At the B3LYP-D4/C-PCM level, the aqueous cleavage of the Ti-N bond of Ti(OOH)(OH)2-NHTi(OH)3 (a cluster model of titanium nitride in peroxide) by HF (3 further explicit waters, etchant at 1 mol/L, a path on which the metal first binds the new group) (remark: this method missed its lab check; the metal has fewer neighbors than in many solids, so may react far more easily than its film; the metal may hold too few waters; ωB97M-V's barriers on metals are below measured ones; forms with a further bridge, which can be much lower, were left out) shows a Gibbs energy rise at 25 °C (between the two points that set ωB97M-V's barrier) of 20.6 kJ/mol.
According to B3LYP-D4/C-PCM, Si–O scission (cluster: Si(CH3)2(OH)-OSiH3, model for: low-k OSG, etchant: HF, solvent: water) (3 additional explicit water molecules, 1 M etchant, associative mechanism) (remark: this method missed its lab check) has a Gibbs energy rise at 25 °C (between the two points that set ωB97M-V's barrier) of 89.5 kJ/mol.
According to B3LYP-D4/C-PCM, the aqueous cleavage of the Si-O bond of SiF2-O in the ring SiF2O(SiH2O)3 (a cluster model of SiO2) by acid hydrolysis with H3O⁺ (3 additional explicit water molecules, 1 M etchant, associative mechanism) (remark: this method missed its lab check; probably too high, as the hydronium must stay beside the bond) has a Gibbs energy rise at 25 °C (between the two points that set ωB97M-V's barrier) of 81.1 kJ/mol.
At the B3LYP-D4/C-PCM level, the aqueous cleavage of the Si-N bond of Si(OSi(OH)3)(OH)2-NHSiH3 (a cluster model of nitride with silica on it) by F⁻ (3 additional explicit water molecules, 1 M etchant, associative mechanism) (remark: this method missed its lab check; ωB97M-V's Si-N barriers are far below those from measured etch rates) shows a Gibbs energy rise at 25 °C (between the two points that set ωB97M-V's barrier) of 61.2 kJ/mol.
At the B3LYP-D4/C-PCM level, the oxidative reaction between the HO2⁻ ion and the Ge–H bond of Ge(SiH3)(OH)2–H (model cluster for SiGe) in aqueous medium (etchant conc. 1 M, single-step oxidation, 3 added explicit H₂O) (remark: this method missed its lab check; ωB97M-V's barriers for Ge and SiGe are far above those from measured etch rates) shows a Gibbs energy rise at 25 °C (between the two points that set ωB97M-V's barrier) of 90.2 kJ/mol.
At the B3LYP-D4/C-PCM level, the wet-etch step in which HF and H3O⁺ in water jointly break the Sn-O bond of the SnO2 cluster model Sn(OH)3-OSn(OH)3 (with 3 extra waters treated explicitly, 1 mol L⁻¹ preassembled etchant, metal first coordinates the incoming group) (remark: this method missed its lab check; the metal has fewer neighbors than in many solids, so may react far more easily than its film; the metal may hold too few waters; ωB97M-V's barriers on metals are below measured ones; forms with a further bridge, which can be much lower, were left out) shows a Gibbs energy rise at 25 °C (between the two points that set ωB97M-V's barrier) of 47.6 kJ/mol.
At the B3LYP-D4/C-PCM level, aqueous-phase scission of the gallium–phosphorus bond in GaCl2(H2O)-PH2 (a molecular model for GaP) by HBr (with 3 extra waters treated explicitly, 1 mol L⁻¹ preassembled etchant, metal first coordinates the incoming group) (remark: this method missed its lab check; the metal has fewer neighbors than in many solids, so may react far more easily than its film; the metal may hold too few waters; ωB97M-V's barriers on metals are below measured ones) shows a Gibbs energy rise at 25 °C (between the two points that set ωB97M-V's barrier) of 28.2 kJ/mol.
According to B3LYP-D4/C-PCM, aqueous-phase scission of the indium–oxygen bond in In(OH)2(H2O)-OIn(OH)2(H2O) (a molecular model for In2O3) by H3PO4 (microsolvated by 3 extra waters, 1 mol/L etchant, metal binds the entering ligand first) (remark: this method missed its lab check; the metal has fewer neighbors than in many solids, so may react far more easily than its film; the metal may hold too few waters; ωB97M-V's barriers on metals are below measured ones; forms with a further bridge, which can be much lower, were left out) has a Gibbs energy rise at 25 °C (between the two points that set ωB97M-V's barrier) of 31.5 kJ/mol.
According to B3LYP-D4/C-PCM, aqueous-phase hydrolytic Si–Br bond scission facilitated by HF in the SiH(SiH3)2–Br cluster representing a halogen-etched Si surface (3 additional explicit water molecules, 1 M etchant, associative mechanism) (remark: this method missed its lab check; rough, as its top isn't a saddle) has a Gibbs energy rise at 25 °C (between the two points that set ωB97M-V's barrier) of 36.7 kJ/mol.
At the B3LYP-D4/C-PCM level, H2PO4⁻-promoted hydrolytic scission of the Si–N bond of the Si3N4 model cluster Si(NH2)2(OH)-NHSiH3 in water (3 additional explicit water molecules, 1 M etchant, associative mechanism) (remark: this method missed its lab check; probably overstates the barrier, as another protonated group would leave first; ωB97M-V's Si-N barriers are far below those from measured etch rates) shows a Gibbs energy rise at 25 °C (between the two points that set ωB97M-V's barrier) of 37.3 kJ/mol.
According to B3LYP-D4/C-PCM, neutral aqueous hydrolysis of Al(OH)F(H2O)–OAl(OH)2(H2O) (a cluster mimicking Al2O3) at the Al–O bond (neat H₂O, hydrolytic route, 3 added explicit H₂O) (remark: this method missed its lab check; the metal has fewer neighbors than in many solids, so may react far more easily than its film; the metal may hold too few waters; ωB97M-V's barriers on metals are below measured ones; forms with a further bridge, which can be much lower, were left out) has a Gibbs energy rise at 25 °C (between the two points that set ωB97M-V's barrier) of 34.8 kJ/mol.
According to B3LYP-D4/C-PCM, the aqueous cleavage of the Ta-N bond of TaO(OH)2-NHTaO(OH)2 (a cluster model of the oxidised surface of a nitride of Ta) by HF2⁻ (3 further explicit waters, etchant at 1 mol/L, a path on which the metal first binds the new group) (remark: this method missed its lab check; the metal has fewer neighbors than in many solids, so may react far more easily than its film; the metal may hold too few waters; ωB97M-V's barriers on metals are below measured ones; forms with a further bridge, which can be much lower, were left out) has a Gibbs energy rise at 25 °C (between the two points that set ωB97M-V's barrier) of 31.5 kJ/mol.
At the B3LYP-D4/C-PCM level, the aqueous cleavage of the Sn-O bond of Sn(OH)3-OSn(OH)3 (a cluster model of SnO2) by NH3 (3 further explicit waters, etchant at 1 mol/L, a path on which the metal first binds the new group) (remark: this method missed its lab check; the metal has fewer neighbors than in many solids, so may react far more easily than its film; the metal may hold too few waters; ωB97M-V's barriers on metals are below measured ones; forms with a further bridge, which can be much lower, were left out) shows a Gibbs energy rise at 25 °C (between the two points that set ωB97M-V's barrier) of 53.7 kJ/mol.
According to B3LYP-D4/C-PCM, the breaking of the Ge-H bond by aqueous HF2⁻ in germanium modeled as the cluster GeH(GeH3)2-H (1 M etchant, +4 explicit H2O, direct reaction, no adduct formed) (remark: this method missed its lab check; ωB97M-V's barriers for Ge and SiGe are far above those from measured etch rates) has a Gibbs energy rise at 25 °C (between the two points that set ωB97M-V's barrier) of 133.5 kJ/mol.
According to B3LYP-D4/C-PCM, HO2⁻ oxidation of the silicon–hydrogen bond of SiHF2-H in aqueous medium (microsolvated by 3 additional H2O, c(etchant) = 1 mol/L, oxidation in multiple steps) (remark: this method missed its lab check) has a Gibbs energy rise at 25 °C (between the two points that set ωB97M-V's barrier) of 61.1 kJ/mol.
At the B3LYP-D4/C-PCM level, the Si-Si cleavage reaction between F⁻(aq) and the Si(SiH3)(OH)2-SiH3 cluster model of silicon (3 additional explicit water molecules, 1 M etchant, associative mechanism) (remark: this method missed its lab check) shows a Gibbs energy rise at 25 °C (between the two points that set ωB97M-V's barrier) of 65.7 kJ/mol.